compound & functional & remark & result \\
\hline
amorphous Sn39In24Ga21Zn16 oxide & r2SCAN+rVV10 & a learned potential made the glass & Cahill-Pohl minimum thermal conductivity at 300 K 0.95 W/(m K); Cahill-Pohl minimum thermal conductivity at high temperature 1.1 W/(m K); longitudinal speed of sound 5.13 km/s; transverse speed of sound 2.63 km/s \\
glassy TaSiOx (Ta:Si = 93:7) & r2SCAN+rVV10 & a learned potential made the glass & Cahill-Pohl minimum thermal conductivity at 300 K 0.73 W/(m K); Cahill-Pohl minimum thermal conductivity at high temperature 0.78 W/(m K); longitudinal speed of sound 3.81 km/s; transverse speed of sound 2.20 km/s \\
glassy carbon (mass density 3.464 g cm⁻³) & r2SCAN+rVV10 & a learned potential made the glass; the glass is under strong stress & pressure 18.0 GPa \\
amorphous Co41Fe34B25 & DFT (r2SCAN) & a learned potential made the glass & density 7.777 g/cm³; mean coordination 12.15; mean bond length 2.408 Å; formation energy -0.020 eV/atom \\